* orthorhombic ordered Ga0.5Al0.5BAs2 in Amm2: r²SCAN lattice constant a 3.662 Å, lattice constant b 7.314 Å, lattice constant c 10.78 Å
* tetragonal Co3Pt4Cu in P4/mmm, (110) face, 7.6 Å film: HISS (remark: doubtful: the cells may be in different spin or electronic states, so their differences needn't come from the stated change) density of states within about 0.2 eV of the Fermi level 0.263 states/eV per atom, spin polarisation near the Fermi level -27.39 %, largest spin moment on one atom 2.618 μB
* monoclinic Sn3Pt2S10 in C2/m: rVV10 bulk modulus 39 GPa
* tetragonal CaPt2GeSi in P4/nmm: r²SCAN lattice constant a 4.279 Å, lattice constant c 9.869 Å
* tetragonal Nb6PtGa in I4/mmm, (100) face, 7.1 Å film: r²SCAN work function 4.56 eV
* tetragonal ordered W0.5Mo0.5 in P4/nmm: r²SCAN density of states within about 0.2 eV of the Fermi level 0.502 states/eV per atom
* orthorhombic Mg2Zn3Ga4 in Fmmm: PET-OMAD-S (machine-learned potential) (remark: without LO-TO splitting) highest zone-center phonon 251 cm⁻¹
* tetragonal ordered Sn0.3Ge0.7 in I-4m2, neutral v(Sn) center (next to 4 Sn), 30-atom cell: BEEF-vdW density of states within about 0.4 eV of the Fermi level 0.150 states/eV per atom
* tetragonal La5P4S in I4/mmm, (100) face, 8.4 Å film: r²SCAN mean distance to the nearest neighbour 2.868 Å, distance between the film's outermost nuclei 6.409 Å, shortest distance between two atoms 2.833 Å
* TiNb2Ge6 in C222: rev-vdW-DF2 density of states within about 0.4 eV of the Fermi level 0.339 states/eV per atom
* tetragonal YScAs in P4/nmm, (101) face, 3.6 Å film: HISS (remark: doubtful: it includes the strain energy of another functional's geometry) surface energy 1.14 J/m²
* HgPtCl6 in C2/m: r²SCAN hole mass (harmonic mean over directions) 1.810 m_e
* MoReS4 in Pm: r²SCAN+D3(BJ) (remark: doubtful: the gap is so narrow that the bands may be inverted) hole mass (harmonic mean over directions) 0.909 m_e
* Hf4NbC5 in I4/m: r²SCAN+SOC density of states within about 0.4 eV of the Fermi level 0.197 states/eV per atom
* Sc3RhIn3Sn2 in P-62m: TM (remark: doubtful: it includes the strain energy of another functional's geometry) formation energy -0.61 eV per atom
* rhombohedral Ti7Ni6 in R-3m, (10-11) face, 4.1 Å film: HSE06 density of states within about 0.2 eV of the Fermi level 0.741 states/eV per atom
* orthorhombic Rb2VCl3F in Immm, (100) face, 4.2 Å film: HSE06 (remark: not the ground state) mean distance to the nearest neighbour 2.556 Å, distance between the film's outermost nuclei 2.366 Å, shortest distance between two atoms 1.948 Å
* MgCrIn5 in P4/mmm: PBEsol+DMFT largest lasting moment of a d shell in the paramagnet 3.688 μB, largest instantaneous moment of a d shell 3.878 μB
* monoclinic Y2Al3S6 in C2: r²SCAN volume 20.4 Å³ per atom
* tetragonal MgTiNi2Sb2 in I-42d: PET-OMat-S (machine-learned potential) elastic constant C44 60.09 GPa, Poisson's ratio (Hill average) 0.262
* Ge2Si5C in Cm, B substituting for Si (site 4 of 5), 1 in 30: r²SCAN lattice constant a 9.218 Å, lattice constant b 3.635 Å, lattice constant c 8.887 Å, mean distance from the doped site to its 2 nearest neighbours 1.875 Å, change in volume per atom -1.483 %
* V6MnCo in P4/mmm: r²SCAN lattice constant a 4.107 Å, lattice constant c 5.804 Å
* Ra2LaOsO6 in Fm-3m, (110) surface, 9.1 Å film: HSE06 (remark: not the ground state; doubtful) electron affinity 3.49 eV
* orthorhombic ordered Al0.5In0.5N in Cmmm: vdW-DF-cx volume 13.7 Å³ per atom